DFT results

| Formula | System | Functional | Remark | Shortest bond length Cl-Al [Å] | Longest bond length Cl-Al [Å] | Hydrogen-bond length from H to its acceptor (accepted from O) [Å] | Height above the adsorbate-free surface's top heavy atom [Å] |
|---|---|---|---|---|---|---|---|
| hydroxylated α-Al2O3(0001), with 15.3 bridging OH per nm² | Cl atom (bonded to 2 Al; accepting an H bond from O) of intact adsorbed Al2Cl6, coverage 0.73 per nm² | r2SCAN+rVV10 | partly dissociated, with a bond stretched by over 18% | 2.25 | 2.55 | 2.39 | 2.7 |